First-principles data

Formula	Space group	System	Theory	Remark	E_f [eV atom⁻¹]
Hf₂ZrSiC₄	P3m1	P3m1 order with 30% unlike pairs	r²SCAN	-	-0.34
BaSrZn₆In	P3̄m1	P-3m1 order with 100% unlike pairs	PET-OMat-S (machine-learned potential)	-	-0.21
BaRu₃Cu₂	P6/mmm	-	MACE-MPA-0 (machine-learned potential)	-	0.42
Hf₂MnCo₃	R3̄m	-	HSE	doubtful: it includes the strain energy of another functional's geometry	-0.08
Fe₁₀CoNi	P1̄	-	LDA	doubtful: it includes the strain energy of another functional's geometry	0.09
MgAl₂SiO₆	P3̄m1	-	SevenNet-l3i5 (machine-learned potential)	doubtful: it includes the strain energy of another functional's geometry	-2.62
Ca₂LuPt₇P₃	I4̄m2	-	SG4	-	-1.05
Co₂NiPd	P4/nmm	-	r²SCAN	-	0.02
SrSnS₂	Amm2	-	r2SCAN+rVV10	-	-1.54
HfZr₂Ru₄Ge₂Si₂	Immm	-	LDA	doubtful: it includes the strain energy of another functional's geometry	-0.74
V6Ga2C	I4/mmm	-	BEEF-vdW	doubtful: it includes the strain energy of another functional's geometry	-0.27
Li5HF4	C2/m	-	GGA-PBEsol	-	-2.45
SrCu	Pm3̄m	-	vdW-DF-cx	-	0.13
Y3Pd2Hg4	C2/m	-	PET-OMAD-S (machine-learned potential)	-	-0.65
CaWSe4	I41/a	-	GGA-PBEsol	-	-0.62
CsAgC₂	P4₂/mmc	-	r²SCAN	-	0.25
C₁₈H₁₅IF₃NO	P1	-	SevenNet-l3i5+D3(BJ) (machine-learned potential)	-	-0.28
BaPd₂Zn	Pmmn	-	AM05	doubtful: it includes the strain energy of another functional's geometry	-0.50
Sc₂Ni₃MnGe₄	P4̄m2	-	r²SCAN	doubtful	-0.57
Hf₈Pt	I4/mmm	-	r²SCAN	-	-0.12
AlBiSiS	P3m1	-	mBEEF	doubtful: it includes the strain energy of another functional's geometry	-0.29
Pt₁₀InPb	Pmmm	-	PET-MAD-S 1.6 (machine-learned potential)	-	-0.16
Sr₂Pd₄ZnPb₃	P4̄m2	-	LAK	doubtful: it includes the strain energy of another functional's geometry	-0.40
LaBiIn₂O₆	Pmn2₁	-	GGA-PBEsol	-	-2.04